DFT results

According to LDA, Cd3Pd [Pm-3m] (remark: doubtful) has a D(E) averaged from about 0.2 eV below to about 0.2 eV above E_F of 0.310 states/eV per atom.
According to GGA-PBE, a (100)-oriented SnNi2Sc2 surface [P4/mbm] (slab thickness = 10.7 Å) has a D(E) averaged from about 0.2 eV below to about 0.2 eV above E_F of 0.590 states/eV per atom.
According to GGA-PBE, a (111) film of W (about 7 Å thick, with Nb for the outermost W) (remark: doubtful) has a D(E) averaged from about 0.2 eV below to about 0.2 eV above E_F of 0.630 states/eV per atom.
At the GGA-PBEsol level, the (001) surface of PtGe2 [Pnnm] (4.4 Å film) shows a D(E) averaged from about 0.2 eV below to about 0.2 eV above E_F of 0.476 states/eV per atom.
At the GGA-PBEsol level, Au3Sc [P63/mmc] shows a D(E) averaged from about 0.2 eV below to about 0.2 eV above E_F of 0.519 states/eV per atom.
In experiments on CoNi (Fm-3m), the ordered moment is 1.8 μB (for Co, neutron diffraction). At the LDA level, L10 CoNi [P4/mmm] shows a D(E) averaged from about 0.2 eV below to about 0.2 eV above E_F of 1.142 states/eV per atom, a ⟨v_F⟩ of 3.161 10⁵ m/s, a spin polarization around the Fermi energy of -72.46 % and a largest local spin magnetic moment μ_spin of 1.635 Bohr magnetons.
At the LDA level, a (100)-oriented Hf4CN surface [Cmmm] (slab thickness = 7.6 Å) shows a D(E) averaged from about 0.2 eV below to about 0.2 eV above E_F of 0.740 states/eV per atom.
At the revPBE level, a (110)-oriented SnAgLi2 surface [Fm-3m] (slab thickness = 6.7 Å) (remark: doubtful) shows a D(E) averaged from about 0.2 eV below to about 0.2 eV above E_F of 0.405 states/eV per atom.
According to r²SCAN, NiTaSi2 [Pmn21] has a D(E) averaged from about 0.2 eV below to about 0.2 eV above E_F of 0.469 states/eV per atom.
At the RPBE level, a (001) slab of silver (ca. 10 Å thick, outermost silver exchanged for iridium) shows a D(E) averaged from about 0.2 eV below to about 0.2 eV above E_F of 1.038 states/eV per atom, a spin polarization around the Fermi energy of -51.29 % and a largest local spin magnetic moment μ_spin of 1.205 Bohr magnetons.
At the r2SCAN+SOC level, a (100)-oriented ordered W0.5Mo0.5 surface [C2/m] (slab thickness = 13.3 Å) shows a D(E) averaged from about 0.2 eV below to about 0.2 eV above E_F of 0.603 states/eV per atom.
According to GGA-PBE, a (100)-oriented Rh2NdSi2 surface [I4/mmm] (slab thickness = 8.0 Å) has a D(E) averaged from about 0.2 eV below to about 0.2 eV above E_F of 0.531 states/eV per atom.
At the revPBE level, a (100)-oriented iron(III) niobate surface [Cmmm] (slab thickness = 13.0 Å) (remark: not the ground state) shows a D(E) averaged from about 0.2 eV below to about 0.2 eV above E_F of 0.367 states/eV per atom, a spin polarization around the Fermi energy of -66.81 % and a largest local spin magnetic moment μ_spin of 3.818 Bohr magnetons.
According to GGA-PBE, a (100)-oriented CoMo2S4 surface [C2/m] (slab thickness = 5.6 Å) has a D(E) averaged from about 0.2 eV below to about 0.2 eV above E_F of 0.983 states/eV per atom.
At the GGA-PBEsol level, TaNbS2Se2 [Cm] shows a D(E) averaged from about 0.2 eV below to about 0.2 eV above E_F of 0.678 states/eV per atom.
According to GGA-PBEsol, a 2D form of vanadium(III) oxychloride [Pmmn] (1 layer thick) has a D(E) averaged from about 0.2 eV below to about 0.2 eV above E_F of 0.809 states/eV per atom, a spin polarization around the Fermi energy of 100 % and a largest local spin magnetic moment μ_spin of 1.917 Bohr magnetons.